Computed values

- Al$_3$CuRu$_2$ in P4/mmm: HSE12 bulk modulus K 181 GPa
- PtNiGe2Si2 in R-3m: SevenNet-0 (machine-learned potential) bulk modulus K 127 GPa
- AuIrV$_4$ in P4/mmm: PET-OMat-S (machine-learned potential) bulk modulus K 188 GPa
- CaBa$_4$Se$_5$ in R$\bar{3}$m: MACE-MPA-0 (machine-learned potential) bulk modulus K 41 GPa
- Hf2ZrAlC4 in Pmmm: SevenNet-l3i5 (machine-learned potential) bulk modulus K 215 GPa
- AlSc$_2$N$_3$ in C2/m: PET-OMAD-S (machine-learned potential) bulk modulus K 211 GPa
- AgIn$_3$Au$_2$ in R3m: PET-OMAD-S (machine-learned potential) bulk modulus K 74 GPa
- AlRhCa in P$\bar{6}$2m: PET-MAD-S 1.6 (machine-learned potential) bulk modulus K 86 GPa